tetragonal Pd<sub>4</sub>S [P-42<sub>1</sub>c, no. 114] was studied in DFT-r2SCAN, where its bulk elastic modulus equals 157 GPa.